Simulation summary

Formula & Space group & System & Theory & Remark & Result \\
\hline
TS for gas-phase protolytic ligand exchange between In(CH$_{3}$)$_{3}$ and CH$_{3}$C(O)OH forming In(CH$_{3}$C(O)O)(CH$_{3}$)$_{2}$ with release of CH$_{4}$ & - & singlet-state reaction & ωB97X-D3(BJ) & - & H-C distance (forming bond) 1.46 Å; H-C Mayer bond order (forming bond) 0.45 \\
Bi3SbTe6 & R-3m & Br on Te's site, an ordered alloy, on the 3a site with 6 Bi neighbours at a mean 3.26 Å, in the growth that favours it most, with chemical potentials relative to the elements of -1.08 eV for Br and -0.22 eV for Te & r²SCAN+rVV10 with HSE06 band edges & not checked against measurements & formation energy with Fermi level at valence band top (charge +1) -0.10 eV; formation energy with Fermi level in mid gap 0.25 eV \\
CH$_{3}$OH* → CH$_{3}$O* + H* on Ru(0001) precovered with 5.9 C$_{2}$H$_{5}$/nm² & - & slab area 1.02 × 10⁻¹⁴ cm² per cell & rev-vdW-DF2 & this method missed its lab check on clean surfaces' barriers & activation barrier from the adsorbed reactant 0.84 eV; reverse activation barrier from the separately adsorbed products 1.14 eV; energy of the transition state relative to the gas-phase reactant 0.52 eV \\
F_O in amorphous In-Zn oxide (In:Zn = 1:2) & - & O site originally coordinated by three Zn at 1.92, 1.99 and 2.08 Å and one In at 2.10 Å & DFT (r2SCAN) & a learned potential made the glass; not checked against measurements; one site in one model & reaction energy of filling the O vacancy (negative if favourable) (from ½F2, charge +2 when empty and +1 when filled, Fermi level at the conduction band minimum) -3.59 eV \\